rev-vdW-DF2 gives the band of the Si-H stretch of SiH2 bonded to two Si (the lower in wavenumber of 2 such; one mode per cell) at the reacting site before the step Cl* + H* → HCl(g) (with one atom from each of two neighbouring top atoms that aren't dimerised (SiH-Cl and SiH-H); each site atom also has an outer H) on otherwise H-covered Si(001)-2×1 (2.4 nm² cell) (remark: not checked against measurements) an out-of-plane IR intensity per cell of 2.9 km/mol.
r2SCAN+rVV10 gives the band of the symmetric Si-O stretch of OH bonded to Si (mixed with the motion of the slab's own bonds; one mode per cell) at the reacting site after the step O-H* + SiMe3Cl → O-SiMe3* + HCl on OH-terminated amorphous SiO2 (4.1 OH nm⁻²) (cell area 1.5 nm²) (remark: not checked against measurements; one small patch, and a learned potential made the glass; the product may have lower forms) an out-of-plane IR intensity per cell of 29 km/mol.